DFT results

The reaction O-H* + RuCp2 → O-Ru(C5H5)* + CpH (RuCp2 = bis(cyclopentadienyl)ruthenium) at a full inhibitor layer of (dimethylamino)trimethylsilane (bound by SiMe3(NMe2) + H* → SiC3H9* + C2H7N; 2.8 per nm²), less one molecule per cell, on amorphous SiO2 with 4.1 OH per nm² (1.45 nm² cell, gas at 10 Pa) was studied in transition-state theory on r2SCAN+rVV10 (remark: not checked against measurements; one patch of a glass that a learned potential made; the slab has a lower form; with estimated vibrations), where its decadic logarithm of the rate constant for release of the gaseous product from the surface in s⁻¹ at 250 °C equals 4.0 and its log10 γ (γ = reaction probability per collision) at 250 °C equals -19.8.